Mo4Ta3Ti2 in P-3m1 | DFT (r2SCAN) | net spin moment: 0.00 μ_B/atom
MoNbSe4 in P-6m2 | optB86b-vdW | net spin moment: 0.00 μ_B/atom
magnesium indium telluride in I-4 | hybrid DFT (HSE06) | net spin moment: 0.00 μ_B/atom
AgZn2BO4 in I-42m | r²SCANh | net spin moment: 0.00 μ_B/atom
C-type ferric metaphosphate | r²SCAN+U | net spin moment: 0.00 μ_B/atom
Zn5TeSe4 in P3m1 | r²SCAN+rVV10 | net spin moment: 0.00 μ_B/atom
Ga5In3O12 in Ia-3d | DFT (r2SCAN) | net spin moment: 0.00 μ_B/atom
Tc2N in P63/mmc | r²SCAN+rVV10 | net spin moment: 0.00 μ_B/atom
BaSrZrNbO6 in F-43m | DFT (r2SCAN) | net spin moment: 0.00 μ_B/atom
SnTi2Si3 in C2221 | DFT (r2SCAN) | net spin moment: 0.00 μ_B/atom
TiCl2F in Immm | r²SCAN+U+rVV10 | net spin moment: 0.00 μ_B/atom
Fe3ZrGe2 in Pmmn | DFT (r2SCAN) | net spin moment: 1.02 μ_B/atom